Computed values

thermal ALD of Mo on Mo(110) from MoI4, then SiH(CH3)3, doses: 10 Pa for 2 s then 100 Pa for 10 s, with 5 s purges | a mean-field microkinetic model on r2SCAN+rVV10//rev-vdW-DF2 (worse than guessing on published processes) (remark: this model missed its lab check; saturation is unsure, as dense layers rebuild the surface; no growth of Mo, with solid C favoured; that may be false, as this functional puts deposition too far uphill) | net growth per cycle (GPC) of Mo at 100 °C 0.00 atoms/nm² | net growth per cycle (GPC) of Mo at 200 °C 0.00 atoms/nm² | net growth per cycle (GPC) of Mo at 300 °C 0.00 atoms/nm² | net growth per cycle (GPC) of Mo at 400 °C 0.00 atoms/nm²